| crystal | space group | system | theory | remark | result |
|---|---|---|---|---|---|
| cubic BAs | #216 | F interstitial, defect charge of -1 | HSE06 | - | onsite force constant Φ_ii of the fluorine atom along any direction 9.3 eV/Å² |
| zinc-blende InAs | F-43m | F on As's site, neutral, F relaxed off the site, like an interstitial beside a vacancy | r2SCAN | the host's gap nearly or wholly closes in this functional; rough, as a distortion around the defect is nearly unstable | on-site force constant of F along the softest direction 0.9 eV/Å²; middle eigenvalue of the on-site force-constant matrix of F 1.8 eV/Å²; on-site spring constant k_max of fluorine in the direction of greatest stiffness 7.7 eV/Å² |
| C | #227 | F interstitial, charge state q = 0, spin S = 1/2 | r2SCAN | rough, as an atom is too loosely held to be harmonic | on-site force constant of F along the softest direction 5.1 eV/Å²; middle eigenvalue of the on-site force-constant matrix of F 10.2 eV/Å²; on-site spring constant k_max of fluorine in the direction of greatest stiffness 86.5 eV/Å² |
| Si-I | - | F interstitial, defect charge of -1 | HSE06 | - | onsite force constant Φ_ii of the fluorine atom along any direction 2.4 eV/Å² |
| 3C-GaP | - | F interstitial, defect charge of -1 | PBEsol | - | onsite force constant Φ_ii of the fluorine atom along any direction 4.3 eV/Å² |